{"compound": "Cu7Ag3", "space_group": "No. 123", "method": "PBEsol", "lowest optical phonon at the zone centre (negative if imaginary) [cm⁻¹]": 57.95}
{"compound": "AlIn6P3As4", "space_group": "No. 8", "method": "BEEF-vdW", "density of states within about 0.4 eV of the Fermi level [states/eV per atom]": 0.451}
{"compound": "ordered Mg0.5Hg1.5OS", "space_group": "No. 5", "method": "MACE-MPA-0+D3(BJ) (machine-learned potential)", "shear modulus (Hill average) [GPa]": 11.14, "Young's modulus (Hill average) [GPa]": 31.69, "highest zone-centre vibration of the computed cell [cm⁻¹]": 519.8, "energy of mixing from Hg2OS and Mg2OS in the I-42d structure [meV/atom]": -15.36, "Poisson's ratio (Hill average)": 0.422, "longitudinal speed of sound in a polycrystal [km/s]": 3.329}
{"compound": "Ba2AuSe", "space_group": "Pmmn", "system": "(010) surface, 13.1 Å film", "method": "HSE06", "remark": "doubtful: it includes the strain energy of another functional's geometry", "surface energy [J/m²]": 0.31}
{"compound": "ZnCuLaMg", "space_group": "No. 216", "system": "neutral vacant magnesium site (Va_Mg), 32-atom host supercell, chemical potentials taken from the elemental phases", "method": "r2SCAN+rVV10+SOC", "remark": "doubtful", "formation energy [eV]": 1.84}
{"compound": "Ni3Mg", "space_group": "No. 194", "system": "(0001) surface, 8.2-Å-thick slab", "method": "PBEsol", "magnetic moment [μB per atom]": 0.35}
{"compound": "Fe3Pd5", "space_group": "P4/mmm", "system": "(110) surface, 5.7 Å film", "method": "HSEsol", "magnetic moment [μB per atom]": 1.49}
{"compound": "Bi2RuSc3Y3", "space_group": "No. 157", "system": "lead dopant on a bismuth site (Pb_Bi), 1/6 substitution", "method": "PBEsol", "remark": "doubtful: the average over energy may be far from the value at the Fermi level itself, and can even change the other way", "density of states within about 0.4 eV of the Fermi level [states/eV per atom]": 0.941}
{"compound": "GaAgMgBa", "space_group": "No. 160", "system": "neutral interstitial xenon atom (Xe_i), 32-atom host supercell, chemical potentials taken from the elemental phases", "method": "PET-OMat-S (machine-learned potential)", "formation energy [eV]": 2.07}
{"compound": "WTaTi", "space_group": "No. 156", "system": "(11-20) surface, 4.5-Å-thick slab", "method": "HSE12s", "remark": "doubtful: it includes the strain energy of another functional's geometry", "surface energy [J/m²]": 2.79}
{"compound": "PtW4Ta5", "space_group": "No. 123", "method": "PBEsol", "density of states within about 0.2 eV of the Fermi level [states/eV per atom]": 0.699}
{"compound": "CoRuZrSc", "space_group": "No. 99", "method": "HSE06", "remark": "doubtful: it includes the strain energy of another functional's geometry", "formation energy [eV per atom]": -0.67}
{"compound": "AlAg7", "space_group": "No. 123", "system": "zinc dopant on an aluminum site (Zn_Al), 1/4 substitution", "method": "PET-OMat-S (machine-learned potential)", "substitution energy [eV]": 0.09}
{"compound": "lead hexafluorozirconate", "space_group": "No. 67", "system": "(110) surface, 15.6-Å-thick slab", "method": "PET-OMat-S (machine-learned potential)", "surface energy [J/m²]": 0.26}
{"compound": "VNiO4", "space_group": "No. 15", "system": "(110) surface, 9.0-Å-thick slab", "method": "PBEsol", "remark": "doubtful", "ionization energy [eV]": 7.36}
{"compound": "AlZnTi2", "space_group": "No. 123", "system": "(110) surface, 5.9-Å-thick slab", "method": "PBEsol", "calculated band gap [eV]": 0.00}